First-principles data

formula  system  method  remark  result
amorphous form of InGaZnO4  Zn atom (neighbours O at 1.95, 2.00, 2.00 and 2.08 Å; nearest metal In at 2.97 Å; 2.24 Å from the defect) at an O vacancy (charge +1; the missing O was bonded to 2 In, 1 Ga and 1 Zn; nearest metals Zn at 2.2 Å, In at 2.3 Å, In at 2.3 Å, Ga at 2.5 Å and Zn at 3.3 Å)  HSE06 on r2SCAN geometries  a learned potential made the glass; the structure isn't a minimum in HSE06; it may ionize in a larger cell; this form is never the stable one in HSE06  s-orbital spin population in the atom's PAW sphere 0.007 electrons; p-electron spin moment of the atom within its PAW sphere 0.009 electrons; d-projected spin population within the atomic PAW sphere 0.011 electrons
α-cristobalite SiO2(101) terminated by 4.9 non-geminal single silanol groups per nm²  reaction O-H* + SiMe3Cl + NH3 → O-SiMe3* + NH3·HCl (first ligand exchange), 1.63 nm² cell  RPBE//r2SCAN+rVV10  not checked against measurements  coadsorption energy of the two molecules prior to reaction (negative when bound) -0.14 eV; reaction energy ΔE, separated reactants → adsorbed products (before desorption) -0.29 eV